r2SCAN+rVV10 predicts that the (0001) LiAl2Te4 surface (P-3m1, #164) has a work function φ of 4.77 eV.
r2SCAN predicts that the (11-22) Hf2V3Re surface (P63/mmc, #194) has a work function φ of 3.87 eV.
r2SCAN predicts that the (2 0 -1) ScZr4Co2Ni3Sn5 surface (C2, #5) has a work function φ of 3.94 eV.
r2SCAN gives the (010) surface of Sc3Se4 (Cmmm) a work function φ of 4.19 eV.
r2SCAN predicts that the (0 0 1) Ta13Fe2 surface (Pnnm, #58) has a work function φ of 3.91 eV.
r2SCAN predicts that the (0001) Nb2PSe2 surface (R-3m, #166) has a work function φ of 5.55 eV.
r2SCAN predicts that the (1 3 1) Sc6C4O surface (C2/m, #12) has a work function φ of 3.55 eV.
r2SCAN gives the (10-17) BaYS2 surface (R-3m, #166) a work function φ of 1.93 eV.
r2SCAN predicts that the (3 1 0) Ta2Si surface (I4/mcm, #140) has a work function φ of 4.25 eV.
r2SCAN predicts that the (001) surface of LaV2CP2 (P4/mmm) has a work function φ of 2.27 eV.
r2SCAN+rVV10 gives the (1 1 1) BaSnSb2 surface (I4/mcm, #140) a work function φ of 3.52 eV.
r2SCAN gives the (1 0 1) Co2FeAl surface (P4/mmm, #123) a work function φ of 4.34 eV.
r2SCAN gives the (0001) surface of Rh4Pd2Pt (R-3m) a work function φ of 4.98 eV.
PBEsol predicts that the (010) surface of CaLaGe3 (Cmcm) has a work function φ of 2.42 eV.
r2SCAN+rVV10 predicts that the (1 1 2) Rh2PdGa4 surface (P4/mmm, #123) has a work function φ of 4.88 eV.
r2SCAN predicts that the (11-20) Os3AlSi2 surface (P-3m1, #164) has a work function φ of 5.04 eV.
r2SCAN predicts that the (1 1 1) Ti2Ru4AlSi surface (P4/mmm, #123) has a work function φ of 4.03 eV.
r2SCAN predicts that the (10-12) CaHf2ZrN4 surface (P63/mmc, #194) has a work function φ of 3.21 eV.
r2SCAN gives the (112) surface of PtSbAs (Pnma) a work function φ of 4.84 eV.
r2SCAN predicts that the (120) surface of Zr6GeSi (P-4) has a work function φ of 3.63 eV.
r2SCAN predicts that the (2 1 0) Zr5Pt2In4 surface (Pbam, #55) has a work function φ of 4.09 eV.
r2SCAN predicts that the (112) surface of NbSi (Cmcm) has a work function φ of 4.14 eV.
r2SCAN gives the (0001) surface of ZrTe (P-3m1) a work function φ of 4.83 eV.
r2SCAN predicts that the (1 0 3) Nb3GaSi5 surface (Cmcm, #63) has a work function φ of 4.25 eV.